Computed values

r²SCAN molecular dynamics predicts that one impact of a neutral 6.8 eV Xe atom on clean (111) surface of platinum (incident at 30° from the normal, on a line that passes 1.00 Å from Pt at the top and 1.90 Å from Pt at the top, slab at 0 K, depths below the host's highest atom, negative above it) (remark: one trajectory, not a mean) has an instantaneous separation r between the projectile and its nearest neighbour at 1.3 fs of 4.44 Å, an instantaneous separation r between the projectile and its nearest neighbour at 24 fs of 3.86 Å, an instantaneous separation r between the projectile and its nearest neighbour at 44.4 fs of 3.39 Å, an instantaneous separation r between the projectile and its nearest neighbour at 64.9 fs of 3.00 Å, an instantaneous separation r between the projectile and its nearest neighbour at 86.4 fs of 2.43 Å and an instantaneous separation r between the projectile and its nearest neighbour at 107.2 fs of 2.13 Å. r²SCAN molecular dynamics predicts that one impact of a neutral 25 eV He atom on clean (100) surface of tungsten (incident along the normal, on a line that passes 1.41 Å from W at the top and 1.74 Å from W at the top, slab at 0 K, depths below the host's highest atom, negative above it) (remark: one trajectory, not a mean) has an instantaneous separation r between the projectile and its nearest neighbour at 0.4 fs of 3.52 Å, an instantaneous separation r between the projectile and its nearest neighbour at 2.3 fs of 2.93 Å, an instantaneous separation r between the projectile and its nearest neighbour at 4.1 fs of 2.38 Å, an instantaneous separation r between the projectile and its nearest neighbour at 6 fs of 1.90 Å, an instantaneous separation r between the projectile and its nearest neighbour at 8 fs of 1.55 Å and an instantaneous separation r between the projectile and its nearest neighbour at 10.1 fs of 1.47 Å.